Simulation summary

| crystal | space group | method | result |
|---|---|---|---|
| alpha-Hf(HPO₄)₂·H₂O | - | r2SCAN+rVV10 | Vzz(Hf) -1.71 ×10²¹ V/m²; EFG asymmetry parameter η at the Hf site 0.71; absolute value of the nuclear quadrupole coupling constant of hafnium 139 MHz; highest Hf NQR frequency 28.2 MHz |
| C12H7F4I2NO | P-1 | r2SCAN+rVV10 | avg. Bader vol. (C) 9.8 Å³; avg. Bader vol. (H) 6.5 Å³; avg. Bader vol. (O) 15.4 Å³; avg. Bader vol. (N) 10.2 Å³; avg. Bader vol. (I) 43.1 Å³; avg. Bader vol. (F) 15.4 Å³ |